DFT results

PBE+D3(BJ) gives CrVS4 (chromium vanadium sulfide) [P-6m2] (-0.75% biaxial strain in the (0001) plane) a magnetic moment of 0.10 μB/atom. GGA-PBEsol gives K2NiF4-type Sr2ZrO4 (-4.5% biaxial strain in the (001) plane) an energy relative to the unstrained cell of 60.56 meV/atom and a mean in-plane stress, positive in tension of -15.48 GPa. DFT-LDA gives NbWS2Se2 [P3m1] (-2.4% biaxial strain in the (0001) plane) a volume of 18.0 Å³/atom. r2SCAN+rVV10 gives ZrBr [R-3m] (+2.4% biaxial strain in the (0001) plane, other dimensions held) a computed band gap of 0.00 eV. SevenNet-0 (machine-learned potential) gives κ-Co3AlC [Pm-3m] (on the lattice of Co3ZnC) a shear modulus (Hill average) of 77.44 GPa, a Young's modulus (Hill average) of 207.0 GPa, an elastic constant C11 of 335.2 GPa, an elastic constant C12 of 148.5 GPa, an elastic constant C44 of 68.33 GPa and a Poisson's ratio (Hill average) of 0.336. PBE+U predicts that LiHgCrF6 (lithium mercury chromium fluoride) [P-31c] has a largest spin moment on one atom of 2.910 μB. MACE-MPA-0 (machine-learned potential) gives KLaZr2O6 (potassium lanthanum zirconium oxide) [I-42m] a volume of 14.3 Å³/atom. GGA-PBE predicts that cubic perovskite SrTiO3 (on the lattice of BaTiO3) has a lowest optical phonon at the zone centre (negative if imaginary) of -266.2 cm⁻¹. DFT-LDA predicts that Zr3Ge3N8 [C2] has an electron effective mass of 0.65 m_e. GLLB-SC predicts that pyrite-type RuS2 [Pa-3] (remark: doubtful) has a hole mass (harmonic mean over directions) of 1.057 m_e. r2SCAN meta-GGA gives AuPS4 [I-4] (remark: without LO-TO splitting) a highest zone-center phonon of 521 cm-1. MACE-MPA-0 (machine-learned potential) predicts that Ga2Al2Sb3As [R3m] has a bulk modulus of 52 GPa. GGA-PBE gives rock-salt TiC a density of states at the Fermi level of 0.153 states/eV per atom and a mean Fermi velocity of 5.721 10⁵ m/s. r2SCAN meta-GGA predicts that Hg2Zn2S3Se [P3m1] has an elastic Debye temperature of 214.4 K. DFT-LDA gives rutile SnO2 [P42/mnm] (+3% biaxial strain in the (001) plane) (remark: without LO-TO splitting) a highest zone-center phonon of 704 cm-1. Experiment gives unstrained SnO2 (rutile, P42/mnm) a highest zone-centre phonon of 782 cm⁻¹ (single crystal, B2g, Raman active). GGA-PBEsol predicts that LiAgCl2 (lithium silver chloride) [Pmn2_1] has a hole mass (harmonic mean over directions) of 1.650 m_e, a shear modulus (Hill average) of 4.75 GPa, a Young's modulus (Hill average) of 13.45 GPa, a Poisson's ratio (Hill average) of 0.417 and a longitudinal speed of sound in a polycrystal of 3.130 km/s. GGA-PBEsol predicts that Al8BC5 [R-3m] (-0.8% uniaxial strain along [0001]) (remark: doubtful) has a density of states within about 0.4 eV of the Fermi level of 0.178 states/eV per atom. HSE06@PBE gives Ba2LaTaO6 (barium lanthanum tantalum oxide) [Pmm2] (at 4 GPa) a computed smallest direct gap of 4.465 eV. MACE-MPA-0 (machine-learned potential) predicts that GaSn11 [Cm] (-2.4% biaxial strain in the (001) plane) has a volume of 27.0 Å³/atom. PET-OMat-S (machine-learned potential) predicts that GeSiS4 [I-4] (-1.5% uniaxial strain along [001]) (remark: without LO-TO splitting) has a highest zone-center phonon of 510 cm-1. DFT-LDA gives PtNiSi2 (platinum nickel silicide) [Pmc2_1] a density of states within about 0.2 eV of the Fermi level of 0.239 states/eV per atom. AM05 predicts that MoP (molybdenum phosphide) [P-6m2] has a density of states within about 0.2 eV of the Fermi level of 0.378 states/eV per atom and a mean Fermi velocity of 6.396 10⁵ m/s. HSE06 hybrid DFT predicts that wurtzite InN [P6_3mc] has a computed smallest direct gap of 0.755 eV. As measured, InN (P63mc) has a band gap of 0.7 eV (approximate). HSE06@PBE predicts that SnGeSi2O8 [Pm] (+1.5% biaxial strain in the (001) plane) has a computed band gap of 4.04 eV.